Calculated properties

crystal; case; functional; remark; wavefunction weight on layer 5 from the bottom at the conduction band edge E_c [%]; wavefunction weight on layer 6 from the bottom at the conduction band edge E_c [%]
6-layer stack of MoS₂ in AbA BcB CaC AbA CaC BcB stacking; stacking written from the bottom layer up, anion sites capitalized; HSE06 on r²SCAN+rVV10 geometries; not checked against measurements; 0.00; 0.00